First-principles data

optB88-vdW gives a (001)-oriented surface of Rh₃In (No. 59) (9.5 Å film) a density of states within about 0.2 eV of the Fermi level of 1.331 states/eV per atom.
rVV10 predicts that a neutral V vacancy (next to 6 S) in W2V2S7Se (P3m1) (36-atom cell) has a density of states within about 0.4 eV of the Fermi level of 0.250 states/eV per atom and a largest spin moment on one atom of 0.816 μB.
vdW-DF gives S substituting for O (site 1 of 3) in Ba2Hf3O8 (C2/m) (1 in 16) (remark: doubtful: it includes the strain energy of another functional's geometry) a substitution energy of 2.7 eV.
HSE06 gives Rb6Tl3As2P (C2) (remark: doubtful: it includes the strain energy of another functional's geometry) an energy of mixing from Rb2TlAs and Rb2TlP in the Amm2 structure of 0.163 meV/atom.
SOGGA predicts that a (101)-oriented surface of Nb₅Ir₄Pd (No. 123) (5.6 Å film) (remark: doubtful: it includes the strain energy of another functional's geometry) has a surface energy of 3.2 J/m2.
r²SCAN predicts that a (100)-oriented surface of vanadium digermanide (No. 139) (6.5 Å film) has a density of states within about 0.2 eV of the Fermi level of 0.639 states/eV per atom.
optPBE-vdW predicts that a Ni atom occupying a Zr lattice site (NiZr) in zirconium trisulfide (No. 11) (1 in 8) has a substitution energy of 5.7 eV.
PBEsol gives Mg₅MnS₆ (No. 12) a shear modulus (Hill average) of 52.77 GPa, a Young's modulus (Hill average) of 129.8 GPa, a largest spin moment on one atom of 4.329 μB and a Poisson's ratio (Hill average) of 0.230.
PET-MAD-S 1.6 (machine-learned potential) predicts that Al₃GaSbAs₃ (No. 160) has a volume of 24 Å³/atom.
PBEsol gives Bi substituting for Ge in Ti5Ge3 (P-31m) (1 in 18) a substitution energy of 1.9 eV.
r²SCAN+rVV10 gives Sn₂As₂STe₄ (No. 12) a calculated band gap of 0.3 eV.
r²SCAN gives a F atom occupying an O lattice site (FO) in molybdenum dioxide (No. 225) (1 in 32) a substitution energy of 0.8 eV.
AM05 gives a neutral Rb-site vacancy (VRb) in CsRbPdSe₂ (No. 44) (35-atom cell, from the pure elements) (remark: doubtful: it includes the strain energy of another functional's geometry) a formation energy of 2.2 eV.
HSE06 predicts that Mo₃Ir₂Ni (No. 38) has a calculated band gap of 0.0 eV.
MS-B86bl gives a Mn atom occupying a vanadium lattice site (Mn(V)) in scheelite scandium vanadate (1 in 4) a net spin moment of the cell of 1.998 μB and a largest spin moment on one atom of 1.614 μB.
LDA gives SrAuZn2Sn (I4mm) (remark: doubtful: it includes the strain energy of another functional's geometry) a formation energy of -0.5 eV/atom.
HSE06 predicts that a neutral Te-on-S antisite (site 2 of 4) in Cd3Zn3S4Te2 (P3m1) (36-atom cell, from the pure elements) has a formation energy of 0.8 eV.
r²SCAN predicts that Ca9Te2SeC9 (P-62m) has a hole mass (harmonic mean over directions) of 0.493 m_e, a median energy of the optical transitions of 5.240 eV and an energy of mixing from Ca3SeC3 and Ca3TeC3 in the P-6m2 structure of 2.635 meV/atom.
r²SCAN+SOC gives a neutral Zr vacancy in ZrTiN (C2/m) (36-atom cell) a density of states within about 0.4 eV of the Fermi level of 0.686 states/eV per atom.
PET-OMat-S (machine-learned potential) predicts that CsRb₃Gd₄Se₈ (No. 166) has an elastic Debye temperature of 201.4 K.
LDA gives a (010)-oriented surface of potassium pentaselenide (No. 12) (12.4 Å film) (remark: doubtful: it includes the strain energy of another functional's geometry) a surface energy of 0.3 J/m2.
r²SCAN gives a S atom occupying a Se lattice site (SSe) in Cs₂Li₂ZrSe₄ (No. 21) (1 in 16) a substitution energy of -0.2 eV.
GAM predicts that CoNi₂Sn₄ (No. 12) has a calculated band gap of 0.0 eV.
LDA predicts that MgCd₂ (No. 69) has a calculated band gap of 0.0 eV.